α-quartz silicon(IV) oxide (P3221), substitutional B impurity at the Si site paired with an O vacancy (B_Si–V_O), charge +1, atom: O with 1 B at 1.35 Å and 1 Si at 1.60 Å, 1.4 Å from the defect by r²SCAN => QTAIM atomic charge of O in the ground state -1.61 e, defect-induced change in the Bader charge on oxygen 0.01 e